compound	symmetry	system	theory	remark	result
WC	No. 187	freestanding [101̄0]-oriented nanowire, 0.65 nm in diameter,, 16 atoms per unit cell, composition W₈C₈, T = 300 K, transport along the wire axis	RPBE on rescaled r2SCAN geometries	not checked against measurements; functionals differ widely on its moments; gapped, so only thermal carriers conduct and the value is very unsure	conductance in the ballistic limit 0.0220 G₀; area-specific ballistic conductance G_bal/A 0.0051 ×10¹⁵ S/m²; Sharvin conductance per unit area relative to the bulk value 0.0185; conductivity relative to bulk at the same constant relaxation time 0.0055
PtAl	No. 198	freestanding [111]-oriented nanowire, 0.75 nm in diameter,, 26 atoms per unit cell, composition Al₁₃Pt₁₃, T = 300 K, transport along the wire axis	r2SCAN	not checked against measurements; partly reconstructed from the ideal cut; very sensitive to the Fermi level	conductance in the ballistic limit 2.15 G₀; area-specific ballistic conductance G_bal/A 0.373 ×10¹⁵ S/m²; Sharvin conductance per unit area relative to the bulk value 1.85; conductivity relative to bulk at the same constant relaxation time 1.14
IrAl	Pm-3m	free-standing 0.8 nm diameter [110] nanowire, 16 atoms per repeat, as Al8Ir8, 300 K, current along the wire	RPBE on rescaled r2SCAN geometries	not checked against measurements	conductance in the ballistic limit 4.33 G₀; area-specific ballistic conductance G_bal/A 0.646 ×10¹⁵ S/m²; Sharvin conductance per unit area relative to the bulk value 2.01; conductivity relative to bulk at the same constant relaxation time 1.53
CoSi	No. 198	freestanding [111]-oriented nanowire, 0.59 nm in diameter,, 20 atoms per unit cell, composition Co₁₀Si₁₀, T = 300 K, transport along the wire axis	RPBE on rescaled r2SCAN geometries	not checked against measurements; a lower magnetic state may have been missed	conductance in the ballistic limit 2.63 G₀; area-specific ballistic conductance G_bal/A 0.713 ×10¹⁵ S/m²; Sharvin conductance per unit area relative to the bulk value 9.25; conductivity relative to bulk at the same constant relaxation time 9.81; G↑/(G↑ + G↓) in the ballistic limit (↑ = majority spin) 53 %
MoP	P-6m2	free-standing 1.58 nm diameter [2-1-10] nanowire, 44 atoms per repeat, as Mo22P22, 300 K, current along the wire	RPBE on rescaled r2SCAN geometries	not checked against measurements; functionals differ widely on its moments; the k-mesh may miscount a channel	ballistic conductance at E − EF = -0.2 eV 9.73 G₀; ballistic conductance at E − EF = -0.1 eV 10.1 G₀; ballistic conductance at E − EF = +0.1 eV 11.5 G₀; ballistic conductance at E − EF = +0.2 eV 10.2 G₀
Pt	No. 225	freestanding [110]-oriented nanowire, 1.72 nm in diameter,, 43 atoms per unit cell, T = 300 K, transport along the wire axis	RPBE on rescaled PBEsol geometries	not checked against measurements; the k-mesh may miscount a channel	conductance in the ballistic limit 40.9 G₀; area-specific ballistic conductance G_bal/A 1.31 ×10¹⁵ S/m²; Sharvin conductance per unit area relative to the bulk value 0.651; conductivity relative to bulk at the same constant relaxation time 0.434
RhSi	No. 198	freestanding [111]-oriented nanowire, 0.64 nm in diameter,, 20 atoms per unit cell, composition Rh₁₀Si₁₀, T = 300 K, transport along the wire axis	PBEsol + non-self-consistent spin-orbit coupling on rescaled r2SCAN geometries	not checked against measurements; gapped, so only thermal carriers conduct and the value is very unsure	conductance in the ballistic limit 0.400 G₀; area-specific ballistic conductance G_bal/A 0.0984 ×10¹⁵ S/m²; Sharvin conductance per unit area relative to the bulk value 0.977; conductivity relative to bulk at the same constant relaxation time 0.510
Al₃Ti	No. 139	freestanding [001]-oriented nanowire, 0.61 nm in diameter,, D022 structure, 16 atoms per repeat, as Al12Ti4, 300 K, current along the wire	PBEsol on rescaled r2SCAN geometries	not checked against measurements; partly reconstructed from the ideal cut	conductance in the ballistic limit 1.94 G₀; area-specific ballistic conductance G_bal/A 0.516 ×10¹⁵ S/m²; Sharvin conductance per unit area relative to the bulk value 1.03; conductivity relative to bulk at the same constant relaxation time 0.418; G↑/(G↑ + G↓) in the ballistic limit (↑ = majority spin) 45 %
Os	No. 194	freestanding [101̄0]-oriented nanowire, 1.16 nm in diameter,, 36 atoms per unit cell, T = 300 K, transport along the wire axis	PBEsol + non-self-consistent spin-orbit coupling on rescaled r2SCAN geometries	not checked against measurements; functionals differ widely on its moments	conductance in the ballistic limit 5.51 G₀; area-specific ballistic conductance G_bal/A 0.403 ×10¹⁵ S/m²; Sharvin conductance per unit area relative to the bulk value 0.369; conductivity relative to bulk at the same constant relaxation time 0.0643
CoAl	No. 221	freestanding [100]-oriented nanowire, 0.96 nm in diameter,, 18 atoms per unit cell, composition Al₉Co₉, T = 300 K, transport along the wire axis	RPBE on rescaled PBEsol geometries	not checked against measurements	conductance in the ballistic limit 6.60 G₀; area-specific ballistic conductance G_bal/A 0.689 ×10¹⁵ S/m²; Sharvin conductance per unit area relative to the bulk value 1.47; conductivity relative to bulk at the same constant relaxation time 1.07; G↑/(G↑ + G↓) in the ballistic limit (↑ = majority spin) 53 %
Nb	No. 229	freestanding [111]-oriented nanowire, 0.99 nm in diameter,, 12 atoms per unit cell, T = 300 K, transport along the wire axis	r2SCAN	not checked against measurements; the relaxation wasn't fully converged; magnetic here, unlike the bulk, perhaps spuriously; functionals differ widely on its moments	ballistic conductance at E − EF = -0.2 eV 11.2 G₀; ballistic conductance at E − EF = -0.1 eV 9.88 G₀; ballistic conductance at E − EF = +0.1 eV 11.2 G₀; ballistic conductance at E − EF = +0.2 eV 11.0 G₀
RuAl	No. 221	freestanding [111]-oriented nanowire, 0.57 nm in diameter,, 10 atoms per unit cell, composition Al₅Ru₅, T = 300 K, transport along the wire axis	r2SCAN	not checked against measurements; magnetic here, unlike the bulk, perhaps spuriously; a lower magnetic state may have been missed	ballistic conductance at E − EF = -0.2 eV 2.07 G₀; ballistic conductance at E − EF = -0.1 eV 2.13 G₀; ballistic conductance at E − EF = +0.1 eV 1.80 G₀; ballistic conductance at E − EF = +0.2 eV 2.30 G₀